Computed values

crystal & symmetry & functional & relative mass loss Δm/m_0 for the first O2 release step [%] \\
\hline
K6FeW2O12 & C2/m & r²SCAN+U & 2.8 \\
Na2Ag5CuO8 & P-4m2, no. 115 & DFT-r2SCAN & 2.7 \\
K12Ir4O17 & Pmm2, no. 25 & DFT-r2SCAN & 1.1 \\
Cu2Ti3Ta2O13 & C2/c, no. 15 & r²SCAN+U & 3.8 \\
Ba2NiNbO6 & P63mc, no. 186 & r²SCAN+U & 1.5 \\
La3WO7 & P21/m, no. 11 & r²SCAN+U & 2.2 \\
KBa2IrO6 & P21/c, no. 14 & DFT-r2SCAN & 0.9 \\
CaCu3Pt4O12 & Im-3 & DFT-r2SCAN & 1.3 \\
K6Ir2O9 & Pmmn, no. 59 & DFT-r2SCAN & 2.1 \\
CsTlW2O8 & P-3, no. 147 & r²SCAN+U & 0.6 \\
K4IrO5 & I4 & DFT-r2SCAN & 3.7 \\
Na4PtO5 & I4/m, no. 87 & DFT-r2SCAN & 4.4 \\